First-principles data

PBEsol run on NaTaF₆ (sodium hexafluorotantalate) (space group R-3m) finished: onset of strong absorption (10 per μm) = 6.485 eV, reflectance at 589 nm = 3.799 %, refractive index at 589 nm = 1.484, extinction coefficient at 589 nm = 0.000, refractive index at 193 nm = 2.134, extinction coefficient at 193 nm = 0.072